DFT results

Task: estimate the HSE result for RuY2Si in Amm2, No. 38.
Answer: volume 21.7 Å³/atom